formula, symmetry, case, lab value, method, remark, result
D022 VAl3, I4/mmm, "vanadium-site silver, 1/9 substitution", -, N12, -, density of states within about 0.4 eV of the Fermi energy 0.360 states/eV per atom
Ta11Ru, C2/m, "neutral interstitial oxygen, supercell size: 24 atoms, chemical potential limit: Ta-rich", -, mBEEF, doubtful: it includes the strain energy of another functional's geometry, ΔEf -3.64 eV
Au12AgZn3, P4/mmm, "neutral vacant gold site (site 4 of 5), periodic cell with 32 atoms", -, HSE06, -, density of states within about 0.4 eV of the Fermi energy 0.236 states/eV per atom
IrCoPt, I4mm, "Ni substituting for Ir, 1 in 18", -, PBEsol, doubtful, net spin magnetic moment per cell 0.518 μB
InAl3AsSb3, Amm2, "neutral antisite arsenic on the indium sublattice, pure-element reservoirs, 32-atom supercell", -, HSE06, doubtful: it includes the strain energy of another functional's geometry, ΔEf 1.86 eV
Hf2CoAu, P2_1/m, -, -, vdW-DF, -, density of states within about 0.4 eV of the Fermi energy 0.613 states/eV per atom
Pb5Sn3SSe7, Pm, "tin-site aluminum (next to 2 S and 4 Se), 1/6 substitution", -, HSE06, -, calculated largest energy gap near the Fermi level 0.544 eV; calculated energy gap between occupied and unoccupied states 0.000 eV
Sc2SbBi, Pbcm, -, -, PET-OMat-S (machine-learned potential), -, atomic volume 27.2 Å³ per atom
WMo2Si6(001) surface, Fmmm, t_film = 6.8 Å, -, PBEsol+DMFT, -, maximum PM-phase persistent d-shell moment 0.169 μB; instantaneous d-shell moment (maximum over sites) 1.727 μB; mass enhancement m*/m 1.078
YbZn11, I4_1/amd, "neutral antisite ytterbium on the zinc sublattice (site 2 of 3), supercell size: 24 atoms, chemical potential limit: Yb-rich", -, optPBE-vdW, doubtful: it includes the strain energy of another functional's geometry, ΔEf 1.57 eV
NbZnGa, P4/nmm, "(100) surface, 3.7 Å film", -, r2SCAN, -, calculated electronic band gap 0.00 eV
Zr2Ir2NiCuAl2, P-4m2, "neutral antisite nickel on the aluminum sublattice, periodic cell with 32 atoms", -, r2SCAN, -, average outward displacement of the defect's nearest neighbors 0.056 angstrom; maximum host-atom displacement Δr_max 0.119 angstrom
Ca2SnO4, Pbam, "B substituting for Sn, 1 in 4", undoped Ca2SnO4 (Pbam): band gap 5.05 eV, HSE06, doubtful, calculated largest energy gap near the Fermi level 2.416 eV
Ta4CoP, I422, "phosphorus-site arsenic, 1/4 substitution", -, PBEsol+DMFT, -, maximum PM-phase persistent d-shell moment 0.123 μB; instantaneous d-shell moment (maximum over sites) 1.464 μB
AgAlTe2, I-42d, "Fe substituting for Al, 1 in 8", -, r2SCANh, -, calculated energy gap between occupied and unoccupied states 1.105 eV; net spin magnetic moment per cell 5 μB; maximum atom-resolved spin moment 3.772 μB
Ca2Ti2SnO8, C2/m, -, -, r2SCAN, -, lattice constant a 11.29 angstrom; b-axis length 6.105 angstrom; lattice parameter c 5.253 angstrom; crystal density 4.159 g/cm3; average nearest-neighbor distance ⟨dNN⟩ 2.017 angstrom; interaxial angle β in the conventional cell 111.2 deg